We ran DFT-LDA on InGaS2 [Ima2, orthorhombic] and found that its hole mass (harmonic mean over directions) is 0.414 m_e.
When CdZn3S2Te2 [Pm, monoclinic] is calculated with GLLB-SC, the hole mass (harmonic mean over directions) is 0.257 m_e.